Within DFT-PBEsol, moganite (silicon dioxide) (+1.5% uniaxial strain along [100]) is found to have a me* of 0.51 m₀. As measured, SiO2 (amorphous) has an electron mass of 0.5 m_e (film, tunnelling effective mass, thermally grown thin oxide, Fowler-Nordheim tunnelling).
Rh₄TiMg₃ in P4/mmm, No. 123 was studied in DFT (LDA) (remark: doubtful: it includes the strain energy of another functional's geometry), where its enthalpy of formation equals -0.6 eV/atom.